Computed values

Q: What does r2SCAN+rVV10 give for wurtzite GaN with Sc on 25% of the cation sites, with the dopants filling adjacent basal planes in turn (stress-free, Ga36Sc12N48 cell, uniform polarization reversal through the layered hexagonal structure) (remark: this method missed its lab check; real films switch at far lower fields)?
A: The intrinsic Ec from the steepest slope of the path (forward) is 36.9 MV/cm and the Ec (intrinsic, max. path slope, backward) is 36.9 MV/cm.

Task: estimate the LDA result for wurtzite Al0.83Sc0.17N with Y on 4.17% of the cation sites (stress-free, one quasi-random Al38Sc8Y2N48 cell, uniform polarization reversal through the layered hexagonal structure) (remark: the same calculation in r2SCAN+rVV10 missed its lab check; real films switch at far lower fields).
Answer: intrinsic Ec from the steepest slope of the path (forward) 17.2 MV/cm and Ec (intrinsic, max. path slope, backward) 17.2 MV/cm

Task: estimate the r2SCAN+rVV10 result for Y-doped wurtzite AlN with Y on 16.7% of cation sites (-2% biaxially strained (0001) film, disorder represented by a single Al40Y8N48 SQS, concerted polarization flip through the flat-layered hexagonal structure) (remark: this method missed its lab check; real films switch at far lower fields).
Answer: intrinsic Ec from the steepest slope of the path (forward) 43.8 MV/cm and Ec (intrinsic, max. path slope, backward) 43.0 MV/cm

Q: What does r²SCAN give for La-doped wurtzite Al0.83Sc0.17N with La on 4.17% of cation sites (fully relaxed, one Al38Sc8La2N48 SQS, uniform switching through the layered hexagonal (P6_3/mmc) structure) (remark: the same calculation in r2SCAN+rVV10 missed its lab check; real films switch at far lower fields)?
A: The intrinsic Ec from the steepest slope of the path (forward) is 25.4 MV/cm and the Ec (intrinsic, max. path slope, backward) is 25.7 MV/cm.

Task: estimate the LDA result for polar orthorhombic Hf0.5Zr0.5O2 with Ge substituting for 6.25% of the cations ((001) film with εxx = εyy = +1% in the film plane, one Hf15Zr15Ge2O64 SQS supercell, homogeneous reversal, former spacer layers carrying the polarization afterwards and former polar layers acting as spacers) (remark: the same calculation in r2SCAN+rVV10 missed its lab check; real films switch at far lower fields).
Answer: intrinsic Ec from the steepest slope of the path (forward) 21.7 MV/cm and Ec (intrinsic, max. path slope, backward) 23.7 MV/cm

Q: What does GGA-PBEsol give for polar orthorhombic ZrO2 with Ce substituting for 6.25% of the cations ((001) layer under equibiaxial strain of 0%, one Zr30Ce2O64 special quasi-random cell, domain-wall-free switching through Pbcm with oxygen displaced across the cation layers) (remark: the same calculation in r2SCAN+rVV10 missed its lab check; real films switch at far lower fields)?
A: The intrinsic Ec from the steepest slope of the path (forward) is 14.1 MV/cm and the Ec (intrinsic, max. path slope, backward) is 14.1 MV/cm.

Q: What does r²SCAN give for Lu-doped wurtzite Ga0.75Sc0.25N with Lu on 16.7% of cation sites (fully relaxed, one Ga28Sc12Lu8N48 SQS, uniform switching through the layered hexagonal (P6_3/mmc) structure) (remark: the same calculation in r2SCAN+rVV10 missed its lab check; real films switch at far lower fields)?
A: The intrinsic Ec from the steepest slope of the path (forward) is 15.7 MV/cm and the Ec (intrinsic, max. path slope, backward) is 16.3 MV/cm.

Q: What does GGA-PBEsol give for polar orthorhombic (Pca21) HfO2 with La on 6.25% of the cation sites and F on 3.12% of the anion sites (fully relaxed, one Hf30La2O62F2 SQS, uniform shift-across (SA) switching path through Pbcm, O passing through the cation planes) (remark: the same calculation in r2SCAN+rVV10 missed its lab check; real films switch at far lower fields)?
A: The intrinsic Ec from the steepest slope of the path (forward) is 18.3 MV/cm and the Ec (intrinsic, max. path slope, backward) is 17.5 MV/cm.

Task: estimate the r2SCAN+rVV10 result for polar orthorhombic HfO2 (space group 29) with cation-site Dy at 12.5% and compensating O vacancies on 3.12% of the O sublattice (fully relaxed, one Hf28Dy4O62 SQS, uniform switching through the tetragonal P4_2/nmc structure) (remark: this method missed its lab check; real films switch at far lower fields).
Answer: intrinsic Ec from the steepest slope of the path (forward) 9.8 MV/cm and Ec (intrinsic, max. path slope, backward) 2.6 MV/cm

Q: What does r2SCAN+rVV10 give for polar orthorhombic (Pca21) Hf0.5Zr0.5O2 with Nb on 12.5% of the cation sites and N on 6.25% of the anion sites (fully relaxed, one Hf14Zr14Nb4O60N4 SQS, uniform shift-across (SA) switching path through Pbcm, O passing through the cation planes) (remark: this method missed its lab check; real films switch at far lower fields)?
A: The intrinsic Ec from the steepest slope of the path (forward) is 14.6 MV/cm and the Ec (intrinsic, max. path slope, backward) is 14.5 MV/cm.

Task: estimate the GGA-PBEsol result for wz-Al0.67Sc0.33N with Ge and compensating vacancies on 12.5% and 4.17% of the cation lattice sites, respectively (fully relaxed, one Al24Sc16Ge6N48 SQS, uniform switching through the layered hexagonal (P6_3/mmc) structure) (remark: the same calculation in r2SCAN+rVV10 missed its lab check; real films switch at far lower fields).
Answer: intrinsic Ec from the steepest slope of the path (forward) 11.5 MV/cm and Ec (intrinsic, max. path slope, backward) 11.6 MV/cm

Q: What does r2SCAN+rVV10 give for polar orthorhombic (Pca21) ZrO2 with Ti on 6.25% of the cation sites ((111) film at +3% biaxial strain, one quasi-random Zr30Ti2O64 cell, uniform polarization reversal through the tetragonal structure) (remark: this method missed its lab check; the polar phase is strongly distorted; real films switch at far lower fields)?
A: The intrinsic Ec from the steepest slope of the path (forward) is 6.9 MV/cm and the Ec (intrinsic, max. path slope, backward) is 3.4 MV/cm.

Q: What does GGA-PBEsol give for polar Pca2₁ HfO2 with cation-site fractions of 6.25% La and 6.25% Nb (fully relaxed, one Hf28La2Nb2O64 SQS, uniform switching through the tetragonal P4_2/nmc structure) (remark: the same calculation in r2SCAN+rVV10 missed its lab check; the tetragonal structure is distorted; real films switch at far lower fields)?
A: The intrinsic Ec from the steepest slope of the path (forward) is 15.7 MV/cm and the Ec (intrinsic, max. path slope, backward) is 16.5 MV/cm.

Task: estimate the LDA result for polar orthorhombic (Pca21) HfO2 with Al on 3.12% of the cation sites, Sc on 3.12% of the cation sites and compensating vacancies on 1.56% of the O sites (stress-free, one quasi-random Hf30AlScO63 cell, uniform polarization reversal with oxygen crossing the cation planes, through Pbcm) (remark: the same calculation in r2SCAN+rVV10 missed its lab check; real films switch at far lower fields).
Answer: intrinsic Ec from the steepest slope of the path (forward) 19.4 MV/cm and Ec (intrinsic, max. path slope, backward) 15.9 MV/cm

Task: estimate the LDA result for wurtzite GaN with B on 4.17% of the cation sites ((0001) film at +2% biaxial strain, one quasi-random Ga46B2N48 cell, uniform polarization reversal through the layered hexagonal structure) (remark: the same calculation in r2SCAN+rVV10 missed its lab check; real films switch at far lower fields).
Answer: intrinsic Ec from the steepest slope of the path (forward) 38.7 MV/cm and Ec (intrinsic, max. path slope, backward) 38.7 MV/cm

Q: What does GGA-PBEsol give for polar orthorhombic (Pca21) ZrO2 with Y on 3.12% of the cation sites and F on 1.56% of the anion sites (fully relaxed, one Zr31YO63F SQS, uniform switching through the tetragonal P4_2/nmc structure) (remark: the same calculation in r2SCAN+rVV10 missed its lab check; real films switch at far lower fields)?
A: The intrinsic Ec from the steepest slope of the path (forward) is 10.3 MV/cm and the Ec (intrinsic, max. path slope, backward) is 10.1 MV/cm.

Q: What does r2SCAN+rVV10 give for polar orthorhombic ZrO2 (space group 29) with cation-site Er at 6.25% and compensating O vacancies on 1.56% of the O sublattice (fully relaxed, one Zr30Er2O63 SQS, uniform switching through the tetragonal P4_2/nmc structure) (remark: this method missed its lab check; real films switch at far lower fields)?
A: The intrinsic Ec from the steepest slope of the path (forward) is 7.7 MV/cm and the Ec (intrinsic, max. path slope, backward) is 6.0 MV/cm.

Task: estimate the r²SCAN result for polar orthorhombic ZrO2 (space group 29) with cation-site Gd at 6.25% and compensating O vacancies on 1.56% of the O sublattice ((111)-oriented film at -2% epitaxial strain, biaxial, one Zr30Gd2O63 special quasirandom structure, uniform switching through the t-phase) (remark: the same calculation in r2SCAN+rVV10 missed its lab check; the polar phase is strongly distorted; real films switch at far lower fields).
Answer: intrinsic Ec from the steepest slope of the path (forward) 6.4 MV/cm and Ec (intrinsic, max. path slope, backward) 4.6 MV/cm

Q: What does r2SCAN+rVV10 give for polar orthorhombic ZrO2 (space group 29) with cation-site Al at 6.25% and compensating O vacancies on 1.56% of the O sublattice ((111) film with εxx = εyy = 0% in the film plane, one Zr30Al2O63 SQS supercell, homogeneous reversal, former spacer layers carrying the polarization afterwards and former polar layers acting as spacers) (remark: this method missed its lab check; real films switch at far lower fields)?
A: The intrinsic Ec from the steepest slope of the path (forward) is 4.7 MV/cm and the Ec (intrinsic, max. path slope, backward) is 2.8 MV/cm.

Q: What does r²SCAN give for wurtzite AlN ((0001) film at -1% biaxial strain, uniform polarization reversal through the layered hexagonal structure) (remark: the same calculation in r2SCAN+rVV10 missed its lab check; real films switch at far lower fields)?
A: The intrinsic Ec from the steepest slope of the path (forward) is 44.2 MV/cm and the Ec (intrinsic, max. path slope, backward) is 43.9 MV/cm.

Task: estimate the r2SCAN+rVV10 result for Y-doped wurtzite GaN with Y on 16.7% of cation sites (-1% biaxially strained (0001) film, disorder represented by a single Ga40Y8N48 SQS, concerted polarization flip through the flat-layered hexagonal structure) (remark: this method missed its lab check; real films switch at far lower fields).
Answer: intrinsic Ec from the steepest slope of the path (forward) 39.9 MV/cm and Ec (intrinsic, max. path slope, backward) 39.7 MV/cm

Q: What does GGA-PBEsol give for polar orthorhombic Hf0.5Zr0.5O2 with Ti substituting for 6.25% of the cations ((111) layer under equibiaxial strain of -2%, one Hf15Zr15Ti2O64 special quasi-random cell, domain-wall-free switching through Pbcm with oxygen displaced across the cation layers) (remark: the same calculation in r2SCAN+rVV10 missed its lab check; real films switch at far lower fields)?
A: The intrinsic Ec from the steepest slope of the path (forward) is 15.1 MV/cm and the Ec (intrinsic, max. path slope, backward) is 14.6 MV/cm.

Task: estimate the r²SCAN result for La–Y co-doped polar o-phase Hf0.5Zr0.5O2 (Pca2_1) with La on 3.12% and Y on 3.12% of cation sites, compensated by vacancies on 1.56% of O sites (zero external stress, one special quasi-random Hf15Zr15LaYO63 cell, domain-wall-free switching with interchange of the spacer and polar layers) (remark: the same calculation in r2SCAN+rVV10 missed its lab check; another path to the same state is lower; real films switch at far lower fields).
Answer: intrinsic Ec from the steepest slope of the path (forward) 13.3 MV/cm and Ec (intrinsic, max. path slope, backward) 11.5 MV/cm

Task: estimate the r2SCAN+rVV10 result for polar o-phase (Pca21) Hf0.25Zr0.75O2 containing uncompensated O vacancies at a site concentration of 1.56% (fully relaxed, one Zr24Hf8O63 SQS, uniform switching through the tetragonal P4_2/nmc structure) (remark: this method missed its lab check; real films switch at far lower fields).
Answer: intrinsic Ec from the steepest slope of the path (forward) 12.5 MV/cm and Ec (intrinsic, max. path slope, backward) 12.6 MV/cm